Simulation summary

Formula & Symmetry & System & Functional & Remark & Density of states within about 0.2 eV of the Fermi level [states/eV per atom] \\
\hline
tetragonal Nb$_{2}$Cr$_{2}$CN & P4mm, tetragonal & - & DFT (PBE) & - & 0.393 \\
cubic LiIn & Pm-3m, cubic & (1 1 0) surface plane, 9.4 Å thin film & DFT (r2SCAN) & doubtful & 0.252 \\